Computed values

Within transition-state theory on r2SCAN+rVV10, HfCl4 adsorbed on a full inhibitor layer of butanethiol (bound by BuSH → C4H9S* + H*; 4.4 per nm²), less one molecule per cell, on bare NiSi(010), in the setting Pnma, whose b is the shortest axis (1.13 nm² cell) (remark: not checked against measurements; the reference layer relaxed to a lower form; the slab has a lower form; with estimated vibrations) is found to have an activation energy for molecular desorption from the Arrhenius equation at 250 °C of 1.33 eV, a log10 of the desorption prefactor of the molecularly adsorbed species in s⁻¹ at 250 °C of 18.0, a 150 °C rate constant for desorption as the intact molecule, as log10(k/s⁻¹) of 2.1, a 250 °C rate constant for desorption as the intact molecule, as log10(k/s⁻¹) of 5.2 and a 350 °C rate constant for desorption as the intact molecule, as log10(k/s⁻¹) of 7.2.